compound, symmetry, system, functional, remark, CBM effective mass [mₑ]
Ga2BPAs2, Imm2, +2% biaxial strain in the (001) plane, hybrid DFT (HSE06), -, 0.30
Na4CuBr5, R3m, -, DFT (PBEsol), -, 0.35
C5N4, R3c, +1% biaxial strain in the (11-20) plane, r2SCAN+D3(BJ), doubtful, 2.23
Pb7Se3Te4, R-3m, "+1.6% uniaxial strain along [0001], other dimensions held", DFT (PBEsol), -, 0.12
V2MoO8, Cmm2, +1% biaxial strain in the (010) plane, DFT (PBEsol), -, 0.87
C3H6N8, P-1, -, HSEsol, -, 3.64
CsClF, I4/mmm, -, DFT (r2SCAN), -, 2.48
RbBeSb, P63/mmc, -, DFT (LDA), doubtful, 0.35
W3CrO12, Cm, at 15 GPa, rev-vdW-DF2, doubtful, 1.25
MgZn6Se5Te2, R3m, -, DFT (r2SCAN), -, 0.13
AuPS2, Pm, -, rev-vdW-DF2, -, 0.35
C9H4Cl3IO, P-1, at 3 GPa, rVV10, doubtful, 1.90
SrBi2TiO6, R3, at 6 GPa, SG4, doubtful, 1.48
Hf3Pt2NiSi3, Imm2, -, TASK, -, 0.90
Li2AlBSe4, I-4, -, DFT (r2SCAN), -, 0.42
LiInGeSe4, I-4, -, WC, -, 0.14
AlO, Imm2, -, DFT (r2SCAN), doubtful, 0.70
BaGeBr6, Fm-3m, -, MS2, -, 0.48
Mg6SeS2Te3, P31m, "+1% biaxial strain in the (0001) plane, other dimensions held", TASK, -, 0.30
C4H6N4O3Se2, P-1, -, rVV10, -, 2.52
LaInSe3, R3m, -, r2SCAN+D3(BJ), -, 0.21
Na6Si2O7, P2/c, -, optB88-vdW, -, 0.47
CClN, Imm2, -, TASK, -, 1.27
AgBiS2, R-3m, -, DFT (PBEsol), -, 0.26